Computed values

| Formula | System | Functional | Remark | Result |
|---|---|---|---|---|
| AlN(10-10), with one NH2 on each top Al and one H on each top N | surface N atom (bonded to H and Al, and to Si of the adsorbate; accepting an H bond from N, donating an H bond to N; level with the adsorbate-free surface's top heavy atom) beside the adsorbed product of the step N-H* + SiH3(NiPr2) → N-SiH3* + HNiPr2, coverage 1.08 per nm² | r2SCAN ΔSCF on r2SCAN+rVV10 geometries | its lab check passed, but had no case like this; the product may have lower forms | BE(N 1s) relative to E_vac of the surface prior to adsorption (single-line experimental calibration) 401.46 eV; N 1s CLS relative to the substrate component 0.60 eV; initial-state part of BE(N 1s) − BE(substrate N 1s) -0.07 eV; core-hole screening contribution to the N 1s BE shift relative to the substrate signal 0.67 eV |
| bare Ta(110) | N atom (in C4H12NSi; bonded to 2 C and Si, and to Ta of the surface) of reacted SiMe2(NMe2)2 (split into C4H12NSi (on Ta), C2H5N (on Ta) and H (on Ta)), coverage 0.81 per nm² | RPBE ΔSCF on r2SCAN+rVV10 geometries | its lab check passed, but had no case like this; other products may be lower | N 1s core-level binding energy relative to EF (calibrated against one experimental peak) 399.09 eV |
| bare (111) surface of cubic bixbyite In₂O₃ | N atom (bonded to 2 C and Hf, and to In of the surface; one of 2 alike) of intact adsorbed HfCp(NMe2)3, coverage 0.56 per nm² | HSE06 ΔSCF on r2SCAN+rVV10 geometries | its lab check passed, but had no case like this; at best metastable, as a reacted form is lower | BE(N 1s) relative to E_vac of the surface prior to adsorption (single-line experimental calibration) 403.78 eV |
| hydroxylated m-ZrO₂(1̄11) slab with 4.5 bridge-bonded OH per nm² of surface | N atom (in C12H29N3Ta; bonded to 2 C and Ta; N-C 1.47 to 1.48 Å, N-Ta 2.03 Å) of the adsorbed product of the step O-H* + Ta(NtBu)(NEt2)3 → O-Ta(NtBu)(NEt2)2* + HNEt2, coverage 0.75 per nm² | r2SCAN ΔSCF on r2SCAN+rVV10 geometries | its lab check passed, but had no case like this; the product may have lower forms | BE(N 1s) relative to E_vac of the surface prior to adsorption (single-line experimental calibration) 402.61 eV |
| monoclinic HfO₂(010) slab contacted on both sides by TiN(001) | N atom (bonded to 6 Ti at 2.08 to 2.23 Å; 3.0 Å from the defect's centre; 2.1 Å into the electrode from the electrode's other outer plane) at O on N's site (4.2 Å into the electrode from the electrode's outer plane) in a stack | PBEsol ΔSCF on r2SCAN geometries | atoms' shifts narrowly missed their lab check; one small model of the interface; the stack has a lower, rebuilt form | N 1s BE (vs. EF, calibrated to one measured line) 397.38 eV; N 1s binding energy shift with respect to the average peak position within the electrode without the defect 0.12 eV; N 1s core-level shift in the initial-state approximation, relative to the average for atoms inside the electrode in the absence of the defect 0.08 eV; N 1s final-state shift vs. the mean peak position in the electrode interior in the absence of the defect 0.04 eV |
| uncovered (111) face of iridium | N atom (in C8H20N2Si; bonded to H, C and Si, and to Ir of the surface) of reacted SiH2(NHtBu)2 (split into C8H20N2Si (on Ir) and 2 × H (on Ir)), coverage 0.63 per nm² | RPBE ΔSCF on r2SCAN+rVV10 geometries | its lab check passed, but had no case like this; other products may be lower | N 1s core-level binding energy relative to EF (calibrated against one experimental peak) 398.43 eV |
| uncovered (111) face of platinum | N atom (in FN; bonded to F, and to Pt of the surface) of reacted NF3 (split into FN (on Pt) and 2 × F (on Pt)), coverage 0.94 per nm² | r2SCAN ΔSCF on r2SCAN+rVV10 geometries | its lab check passed, but had no case like this; other products may be lower | N 1s core-level binding energy relative to EF (calibrated against one experimental peak) 398.18 eV |
| fluorinated m-HfO₂(1̄11) at a coverage of 18.3 F atoms nm⁻² | N atom (bonded to 2 C and Ta, and to Hf of the surface; N-C 1.48 to 1.49 Å, N-Ta 2.26 Å, N-surface Hf 2.28 Å) of intact adsorbed Ta(NMe2)5, coverage 0.76 per nm² | r2SCAN ΔSCF on r2SCAN+rVV10 geometries | its lab check passed, but had no case like this; the surface is metastable, as it has a lower form; a bond of the surface opens | BE(N 1s) relative to E_vac of the surface prior to adsorption (single-line experimental calibration) 405.49 eV |
| clean β-Si₃N₄(0001) surface | N atom (in C10H29N5Ta; bonded to 2 C and Ta; N-C 1.45 to 1.46 Å, N-Ta 1.99 Å) of reacted Ta(NMe2)5 (split into C8H23N4Ta (on N and Si), H (on N) and C2H6N (on Si)), coverage 0.67 per nm² | r2SCAN ΔSCF on r2SCAN+rVV10 geometries | its lab check passed, but had no case like this; the surface is metastable, as it has a lower form; other products may be lower | BE(N 1s) relative to E_vac of the surface prior to adsorption (single-line experimental calibration) 404.43 eV; N 1s CLS relative to the substrate component 1.79 eV; initial-state part of BE(N 1s) − BE(substrate N 1s) 1.87 eV; core-hole screening contribution to the N 1s BE shift relative to the substrate signal -0.08 eV |
| uncovered (0001) face of cobalt | N atom (in C6H18N3Ti; bonded to 2 C and Ti, and to Co of the surface) of the adsorbed product of the step Ti(NMe2)4 → Ti(NMe2)3* + NMe2*, coverage 1.19 per nm² | PBEsol ΔSCF on r2SCAN+rVV10 geometries | its lab check passed, but had no case like this; the product may have lower forms | N 1s core-level binding energy relative to EF (calibrated against one experimental peak) 398.47 eV |
| TiN(111) with a full NH adlayer extending the nitrogen sublattice | N atom (in C4H12NSi; bonded to 2 C and Si) of the adsorbed product of the step N-H* + SiH2(NEt2)2 → N-SiH2(NEt2)* + HNEt2, coverage 1.08 per nm² | PBEsol ΔSCF on r2SCAN+rVV10 geometries | its lab check passed, but had no case like this; an idealized termination; the product may have lower forms; the hole is probably overscreened in this small cell | N 1s core-level binding energy relative to EF (calibrated against one experimental peak) 399.41 eV; N 1s CLS relative to the substrate component 1.98 eV |
| a-Si₂N₂O with 1.7 NH₂/nm², 3.4 OH/nm² and 3.4 NH/nm² | surface N atom (bonded to 2 H and Si, and to C of the adsorbate; donating 2 H bonds to N; 0.6 Å below the adsorbate-free surface's top heavy atom) beside intact adsorbed MeCHO, coverage 0.85 per nm² | HSE06 ΔSCF on r2SCAN+rVV10 geometries | its lab check passed, but had no case like this; one small patch, and a learned potential made the glass; the surface is metastable, as it has a lower form; at best metastable, as a reacted form is lower | BE(N 1s) relative to E_vac of the surface prior to adsorption (single-line experimental calibration) 404.90 eV; N 1s CLS relative to the substrate component 2.64 eV |